Computed values

Within HSE06, a (11-20) slab of Fe5Pt (space group R-3m) (film 7.7 angstroms in thickness) (remark: not the ground state) is found to have a calculated VBM–CBM gap of 0.00 eV.

Ge2Si (space group Cm) was studied in r2SCAN, where its unit-cell edge length a equals 20.43 Å, its b-axis length equals 3.939 Å and its unit cell dimension c equals 6.499 Å.

Pt5S3Se5Te2 (space group P3m1) was studied in r2SCAN+rVV10 (remark: doubtful: it includes the strain energy of another functional's geometry), where its formation energy per atom equals -0.42 eV/atom.

Within PET-OMat-S (machine-learned potential), ordered Sr1.5Ca2.5NiS6 (space group R32) is found to have a B_0 of 47 GPa.

Within rev-vdW-DF2, a (0001) film of Mn2Ga2Sn (approximately 15 Å thick, indexed in the unit cell of the ordered structure) is found to have a workfunction of 4.71 eV.

A sheet of SbSeCl (space group P21/m) (1 monolayer) was studied in PBEsol+D3(BJ), where its direction-averaged hole mass m_h (harmonic mean) equals 0.836 m_0.

Within rVV10, a sheet of ThNAt (space group P4/nmm) (3 layers) is found to have a calculated lowest direct band-gap energy E_dir of 2.480 eV.

A (110) slab of NiCuZnAl (space group P4mm) (film 6.1 angstroms in thickness) was studied in LDA (remark: doubtful: it includes the strain energy of another functional's geometry), where its specific surface energy equals 1.72 J/m2.